Calculated properties

O(2×2)/Ru(0001) surface with hcp-site O at 1/4 ML coverage, surface Ru atom (bonded to H and 9 Ru, and to Si of the adsorbate; 1.2 Å below the adsorbate-free surface's top heavy atom) beside intact adsorbed SiH3(NEt2), coverage 0.99 per nm² / r2SCAN ΔSCF on r2SCAN+rVV10 geometries (remark: its lab check passed, but had no case like this; at best metastable, as a reacted form is lower) / core-level Ru 3d5/2 binding energy (from the Fermi level, calibrated to one measured line): 279.59 eV / core-level Ru 3d5/2 binding-energy shift (relative to the substrate's own line): -0.40 eV / initial-state part of the Ru 3d5/2 shift (relative to the substrate's own line): -0.44 eV / final-state (screening) part of the Ru 3d5/2 shift (relative to the substrate's own line): 0.04 eV
pristine Co(0001), Ru atom (bonded to 8 C, and to 3 Co of the surface) of intact adsorbed (benzene)(1,3-cyclohexadiene)ruthenium, coverage 1.19 per nm² / RPBE ΔSCF on r2SCAN+rVV10 geometries (remark: its lab check passed, but had no case like this; partly dissociated, with a bond stretched by over 18%; its calibration, in a metal, may not carry over; less sure for a transition metal in a compound) / core-level Ru 3d5/2 binding energy (from the Fermi level, calibrated to one measured line): 279.90 eV
bare Ir(111), Ru atom (in O3Ru; bonded to 3 O, and to Ir of the surface) of the adsorbed product of the step RuO4 → RuO3* + O*, coverage 0.98 per nm² / RPBE ΔSCF on r2SCAN+rVV10 geometries (remark: its lab check passed, but had no case like this; its calibration, in a metal, may not carry over; the product may have lower forms; less sure for a transition metal in a compound) / core-level Ru 3d5/2 binding energy (from the Fermi level, calibrated to one measured line): 281.78 eV
pristine Mo(110), Ru atom (bonded to 5 C, and to 4 Mo of the surface) of intact adsorbed (benzene)(1,3-cyclohexadiene)ruthenium, coverage 0.89 per nm² / r2SCAN ΔSCF on r2SCAN+rVV10 geometries (remark: its lab check passed, but had no case like this; partly dissociated, with a bond stretched by over 18%; its calibration, in a metal, may not carry over; less sure for a transition metal in a compound) / core-level Ru 3d5/2 binding energy (from the Fermi level, calibrated to one measured line): 279.61 eV